Crystal, Space group, Case, Method, non-SOC HSE06 average mh* [m0]
BaS3 (barium trisulfide), P-421m, carriers: holes, "HSE06 without spin-orbit coupling, averaged at 300 K, over all directions", 1.574
In1 Sb1 Te3, R3m, carriers: holes, "HSE06 without spin-orbit coupling, averaged at 300 K, over all directions", 0.39